Computed values

r²SCAN gives Sr2Ag6Zn3 [R-3c] an energy of formation of -0.23 eV/atom.

r²SCAN predicts that tetragonal MgIn2Sn [P4/mmm] has a mean Bader charge (Mg) of 1.45 e, a mean Bader charge (In) of -0.29 e and a mean Bader charge (Sn) of -0.88 e.